{"formula": "Pt solute at the Σ9(114)[1-10] STGB in bcc Mo", "case": "one solute atom per 0.84 nm²", "xc": "DFT (r2SCAN)", "remark": "this method missed its lab check", "segregation energy at the most stable site, relative to a substitutional site in bulk Mo (negative = favorable segregation) [eV]": -1.40}